Calculated properties

Crystal & Space group & System & Functional & Bulk modulus K [GPa] \\
\hline
Al2AuZr2 & P4/mbm & - & DFT-PBEsol & 127 \\
InPt4Sr & F-43m & - & DFT-PBEsol & 156 \\
CrMoPt8 & P4/m & - & DFT-PBEsol & 275 \\
AlEuSr2 & P4mm & - & DFT-HSE06 & 18 \\
Ta2LuYO8 & C2 & - & MACE-MPA-0 (machine-learned potential) & 158 \\
Sr4GeS5 & I4/mmm & - & DFT-PBEsol & 56 \\
RhLuF6 & R-3 & - & SevenNet-0 (machine-learned potential) & 24 \\
Sc2SeTe & R3m & - & PET-OMat-S (machine-learned potential) & 68 \\
Ba3STe2 & P-3m1 & - & DFT-r2SCAN & 34 \\
Sn3Ti2S7Se3 & P3m1 & - & r2SCAN+D3(BJ) & 37 \\
AuLaOS & Cmme & - & DFT-r2SCAN & 84 \\
PdBaP & P63/mmc & - & DFT-PBEsol & 76 \\
Sn4Ag3 & R-3m & - & DFT-r2SCAN & 65 \\
CsCP & R3m & - & HISS+SOC & 7 \\
Ni3CoRh2Ti2 & Fmmm & - & DFT-PBEsol & 222 \\
Ir2NiCoAl4 & Cmmm & - & MACE-MPA-0 (machine-learned potential) & 213 \\
ordered ScSb0.2As0.8 & Immm & - & DFT-PBEsol & 87 \\
MoNb5CN5 & P3m1 & - & DFT-PBEsol & 334 \\
Co2MoTi2Ta & Fmm2 & - & SevenNet-l3i5 (machine-learned potential) & 201 \\
Sr6N2BiSb & Fm-3m & - & DFT-PBEsol & 49 \\
Ta2VPd9 & P-3m1 & - & DFT-PBEsol & 222 \\
Cd3MgSe2Te2 & Amm2 & - & DFT-PBEsol & 45 \\
ordered InP0.75Sb0.25 & I-42m & - & GFN1-xTB (tight binding) & 63 \\
YAgSeS & P3m1 & 1 + 1 superlattice & DFT-PBEsol & 67 \\